First-principles data

tetragonal FeLaSi3 (1 0 0) (I4mm), 8.3 Å thick layer by HISS (remark: doubtful: it includes the strain energy of another functional's geometry) => surface energy 1.4 J/m2
hexagonal Cd3Gd (0001) (P6_3/mmc), 4.9 Å thick layer by PBEsol+SOC => surface energy 0.9 J/m2
monoclinic NbO4Rh (0 1 0) (P2/c), 5.7 Å thick layer by r2SCAN+D3(BJ) => surface energy 1.7 J/m2
trigonal F6Tl2Zr (10-10) (P-3m1), 5.3 Å thick layer by PET-OMAD-S (machine-learned potential) => surface energy 0.1 J/m2
cubic MgPdPtZr (1 1 0) (F-43m), 6.9 Å thick layer by rMS-RPBEl (remark: doubtful: it includes the strain energy of another functional's geometry) => surface energy 1.4 J/m2
tetragonal GePb4Se5 (1 1 0) (I4), 13.4 Å thick layer by SOGGA (remark: doubtful: it includes the strain energy of another functional's geometry) => surface energy 0.3 J/m2
orthorhombic CV3 (0 1 0) (Cmcm), 12.6 Å thick layer by HSE06 (remark: doubtful: it includes the strain energy of another functional's geometry) => surface energy 3.1 J/m2
Ga3AlP3Sb (R3m), (11-20) surface, 7.9 Å film by r2SCAN+D4 (remark: doubtful: it includes the strain energy of another functional's geometry) => surface energy 0.8 J/m2